Simulation summary

HSE06 run on hafnon (HfO4Si), interstitial hydrogen atom paired with an interstitial hydrogen atom (remark: shallow levels aren't counted) finished: highest stable charge = 2 e, lowest stable charge = -2 e
HSE06 run on AlN, carbon incorporated on the nitrogen sublattice paired with lithium incorporated on the aluminum sublattice (remark: C_N–Li_Al(+5) can rearrange into a lower defect; C_N–Li_Al(+5) may not be converged; C_N–Li_Al can rearrange into a lower defect; shallow levels aren't counted) finished: highest stable charge = 5 e
HSE06 run on 3C-CSi, aluminum incorporated on the silicon sublattice paired with a carbon vacancy (remark: shallow levels aren't counted) finished: highest stable charge = 1 e, lowest stable charge = 0 e
HSE06 run on 2H-MoS2 [#194], niobium incorporated on the molybdenum sublattice paired with phosphorus incorporated on the sulfur sublattice (remark: shallow levels aren't counted) finished: highest stable charge = 0 e, lowest stable charge = -2 e
HSE06 run on m-HfO2, lutetium incorporated on the hafnium sublattice paired with an interstitial lithium atom (remark: shallow levels aren't counted) finished: highest stable charge = 1 e
HSE06 run on monoclinic ZrO2 [P21/c], Ge on Zr's site next to Sr on Zr's site (remark: the host may rearrange around Ge_Zr–Sr_Zr(+1); a lower state of Ge_Zr–Sr_Zr(+1) may be missing; shallow levels aren't counted) finished: highest stable charge = 1 e
HSE06 run on AsGa, magnesium incorporated on the gallium sublattice paired with a gallium vacancy (remark: Mg_Ga–v_Ga(0) can rearrange into a lower defect; the host may rearrange around Mg_Ga–v_Ga(0); Mg_Ga–v_Ga can rearrange into a lower defect; shallow levels aren't counted) finished: highest stable charge = 0 e
HSE06 run on alpha-quartz GeO2 [#152], aluminum incorporated on the germanium sublattice paired with aluminum incorporated on the germanium sublattice (remark: the host may rearrange around Al_Ge–Al_Ge(+1); a lower state of Al_Ge–Al_Ge(+1) may be missing; shallow levels aren't counted) finished: highest stable charge = 1 e